DFT results

| Crystal | Case | Method | Bader charge of Hf (one atom 3.7 Å from the defect's centre) [e] |
|---|---|---|---|
| monoclinic hafnium oxide | N_i-Sn_Hf, charge state +3 | r2SCAN meta-GGA | 2.64 |